formula; space group; method; enthalpy of mixing ΔH_mix from the F4̄3m end members BeTe and BeSe [meV/atom]
Be₄TeSe₃; No. 215; PET-OMAD-S+D3(BJ) (machine-learned potential); 29.97